rev-vdW-DF2 run on CF2 adsorbed on Mo(110)-(2×1)-O with 0.5 ML O in threefold hollows, not dissociated, surface concentration 0.89E14 cm-2 finished: shortest bond from adsorbate C to surface Mo = 2.12 Å